Within DFT-r2SCAN, ReGaGe (#129) is found to have a bulk modulus B0 of 204 GPa.